Computed values

formula  symmetry  case  functional  computed energy band gap [eV]
ordered BCl1.5I1.5  P-6, No. 174  at 1 GPa  DFT (LDA)  2.33